| formula | space group | theory | remark | result |
|---|---|---|---|---|
| tetragonal CaMgAu$_2$Al | I$\bar{4}$m2, #119 | PBEsol+D3 | - | computed energy gap 0.00 eV |
| hexagonal YBC | P$\bar{6}$m2, #187 | r2SCAN+SOC | - | electronic DOS in a window of about ±0.4 eV centered on the Fermi energy 0.127 states/eV per atom |
| In3Al4P7 | R3m | PET-OMAD-S (machine-learned potential) | - | stiffness matrix element C44 30.24 GPa; Poisson's ratio (Voigt–Reuss–Hill average) 0.297; calculated Vickers hardness (empirical relation) 5.269 GPa; v$_L$ (polycrystal) 5.851 km s⁻¹; isotropic aggregate V$_S$ 3.143 km s⁻¹; θ$_D$ from the mean sound velocity 370.3 K |
| CsCuO2 | Cmcm | PBEsol | without LO-TO splitting | highest-frequency Γ mode without LO–TO splitting 659 1/cm |